We ran optB86b-vdW on Ag3As in Pmm2 (-1% biaxial strain in the (001) plane) and found that its computed band-gap energy is 0.00 eV.
We ran r2SCANh on PbSnSSe in R3m (-0.8% biaxial strain in the (0001) plane) (remark: doubtful: the step to a band edge, which was taken from another method's bands, may not hold here) and found that its computed band-gap energy is 0.00 eV.
When Sc2Ge2Te5 in #164 is calculated with r2SCAN, the computed band-gap energy is 0.74 eV.
We ran GW (G0W0@PBE) on TaN in #109 ((001) in-plane biaxial strain of +2%) and found that its computed band-gap energy is 0.92 eV. Experimentally, unstrained TaN (ε, hexagonal B35) has a band gap of 0 eV (a metal, no gap).
We ran TPSS on CaSrSn2O6 in P4/mmm (at 6 GPa) and found that its computed band-gap energy is 2.32 eV.
When Ni2PdPt3Co2 in #25 ((100) in-plane biaxial strain of -3%) is calculated with PBE, the computed band-gap energy is 0.00 eV.
When Al3Ga5Se8 in #156 ((0001) in-plane biaxial strain of +2%) is calculated with HSE06@PBE, the computed band-gap energy is 1.56 eV.
We ran PBEsol on a sheet of WPt2Se6 and found that its computed band-gap energy is 0.00 eV.